Calculated properties

Calculations on chlorine at an interstitial site (Cl_i) in trinickel silicide [Pm-3m, #221] (another low site, Cl next to 6 Ni and 2 Si, host Ni displaced off the lattice sites, 1.24 Å from the nearest ideal Ni site) with RPBE on rescaled r2SCAN geometries (remark: not checked against measurements; the small cell strains the interstitial, raising its energy) yield a relative energy (above r2SCAN's most stable site, which has Cl next to 6 Ni; without zero-point energy) of -0.03 eV. Calculations on chlorine at an interstitial site (Cl_i) in niobium(IV) carbide [Fm-3m, #225] (another low site, Cl takes a site of C and pushes that atom out, Cl next to 6 Nb and 13 C, host C displaced off the lattice sites, 0.10 Å from the nearest ideal C site) with PBEsol on rescaled r2SCAN geometries (remark: not checked against measurements; the small cell strains the interstitial, raising its energy) yield a relative energy (above r2SCAN's most stable site, which has Cl next to 6 Nb and 6 C, host C displaced off the lattice sites; without zero-point energy) of 0.09 eV.